DFT results

[Boltzmann equation in r2SCAN+rVV10] Na2InAlSn4 [Cc], temperature: 300: mean lattice thermal conductivity at 300 K by the Boltzmann equation in r2SCAN = 0.66 W/(m K), lattice thermal conductivity in its worst direction at 300 K by the Boltzmann equation in r2SCAN = 0.56 W/(m K), ratio of the best direction's lattice thermal conductivity to the worst's at 300 K by the Boltzmann equation in r2SCAN = 1.34, mean width of the phonons, as a share of their frequency, at 300 K by the Boltzmann equation in r2SCAN = 3.50 %, share of the lattice thermal conductivity that is tunnelling between modes at 300 K by the Boltzmann equation in r2SCAN = 21.83 %
[r2SCAN, with independent particles] Ta2GeSiAs2 [P-4m2]: film's extinction coefficient k at 365 nm = 2.80, film's refractive index n at 365 nm = 3.91